Simulation summary

With HSEsol, we obtain for Ga2Al2SiGeO10 in P1 (remark: doubtful: it includes the strain energy of another functional's geometry) an energy of mixing ΔE_mix (reference states: GaAlGeO5 and GaAlSiO5, both in space group Pc) of 2.629 meV per atom.